| Compound | System | Functional | Remark | Mean F-Al ICOHP (added F bonded to 2 Al) [eV] | Mean F-Al bond order ICOBI (added F bonded to 2 Al) |
|---|---|---|---|---|---|
| initially bare α-Al2O3(1-102), after replacing 1.6 O per nm² by 2 F each | 1.22 nm² cell | r²SCAN+rVV10 | a rebuilt layer, which a real surface needn't reach; from a provisional projection | -4.91 | 0.36 |